Simulation summary

Within vdW-DF, Ca2La4Sn2CN (No. 139) (remark: doubtful: the cell and its end members may not have kept one structure) is found to have an E_mix (ref. CaLa2SnN and CaLa2SnC, both P4/mmm) of -8.829 meV per atom.